Simulation summary

TiInO$_{3}$ (titanium indium oxide) (No. 161) was studied in MACE-MPA-0 (machine-learned potential) (remark: doubtful: the cell and its end members may not have kept one structure), where its ΔH$_{mix}$ relative to In$_{2}$O$_{3}$ (R$\bar{3}$c) and Ti$_{2}$O$_{3}$ (R$\bar{3}$c) equals 54.82 meV/atom.